Simulation summary

1. wurtzite BeTe: PBE+D3 (remark: doubtful) Hill shear modulus 39.35 GPa, Hill Young's modulus E_H 105.2 GPa, c11 160.7 GPa, c12 84.01 GPa, c13 69.54 GPa, c33 199.8 GPa
2. orthorhombic zirconium tungsten silicide ZrWSi₄ (space group F222, #22): MACE-MPA-0 (machine-learned potential) Hill shear modulus 107.4 GPa, Hill Young's modulus E_H 267.5 GPa, Poisson's ratio from the Hill-averaged bulk and shear moduli 0.246, aggregate compressional wave velocity V_P 6.659 km/s, isotropic aggregate V_S 3.866 km/s, Debye characteristic temperature from elastic data 518.7 K
3. Li2TaNbO6 (space group P4/m): MACE-MPA-0 (machine-learned potential) Hill shear modulus 92.71 GPa, Hill Young's modulus E_H 227.9 GPa, c11 223.2 GPa, c12 96.18 GPa, c13 57.44 GPa, c33 423.1 GPa
4. monoclinic magnesium zinc selenide MgZnSe₂ (space group Cm, #8): MACE-MPA-0 (machine-learned potential) Hill shear modulus 19.68 GPa, Hill Young's modulus E_H 52.13 GPa, Poisson's ratio from the Hill-averaged bulk and shear moduli 0.324, aggregate compressional wave velocity V_P 4.335 km/s, isotropic aggregate V_S 2.210 km/s, Debye characteristic temperature from elastic data 250.4 K
5. Sn5C3 (space group Cm): PET-OMat-S (machine-learned potential) Hill shear modulus 33.29 GPa, Hill Young's modulus E_H 85.79 GPa, Poisson's ratio from the Hill-averaged bulk and shear moduli 0.289, aggregate compressional wave velocity V_P 4.233 km/s, isotropic aggregate V_S 2.307 km/s, Debye characteristic temperature from elastic data 278.1 K
6. trigonal cadmium mercury sulfide CdHgS₂ (space group P3m1, #156): PBE Hill shear modulus 16.35 GPa, Hill Young's modulus E_H 44.37 GPa, c11 75.52 GPa, c12 43.94 GPa, c13 35.51 GPa
7. monoclinic scandium aluminum oxide ScAl₃O₆ (space group Cm, #8): SevenNet-l3i5 (machine-learned potential) Hill shear modulus 81.01 GPa, Hill Young's modulus E_H 209.1 GPa, Poisson's ratio from the Hill-averaged bulk and shear moduli 0.290, aggregate compressional wave velocity V_P 8.871 km/s, isotropic aggregate V_S 4.822 km/s, Debye characteristic temperature from elastic data 729.6 K
8. GeSnS3Se (space group P3m1): rVV10 Hill shear modulus 19.81 GPa, Hill Young's modulus E_H 50.45 GPa, c11 111.1 GPa, c12 38.41 GPa, c13 16.68 GPa, c33 33.67 GPa
9. tetragonal indium yttrium aluminum nitride In₂YAlN₄ (space group I4̄, #82): MACE-MPA-0 (machine-learned potential) Hill shear modulus 47.50 GPa, Hill Young's modulus E_H 126.5 GPa, c11 170.1 GPa, c12 104.0 GPa, c13 105.2 GPa, c33 156.3 GPa
10. rhombohedral gallium aluminum phosphide GaAlP₂ (space group R3m, #160), fixed GaAlAs₂ cell: PBE Hill shear modulus 42.84 GPa, Hill Young's modulus E_H 96.56 GPa, c11 105.2 GPa, c12 15.20 GPa, c13 9.25 GPa
11. trigonal Al₂NP (space group P3m1, #156): PET-MAD-S 1.6 (machine-learned potential) Hill shear modulus 67.60 GPa, Hill Young's modulus E_H 171.4 GPa, c11 203.3 GPa, c12 71.64 GPa, c13 73.32 GPa, c33 274.7 GPa
12. trigonal copper aluminum oxide CuAlO₂ (space group P3m1, #156): MACE-MPA-0 (machine-learned potential) Hill shear modulus 35.99 GPa, Hill Young's modulus E_H 95.57 GPa, c11 192.4 GPa, c12 94.47 GPa, c13 53.66 GPa, c33 103.9 GPa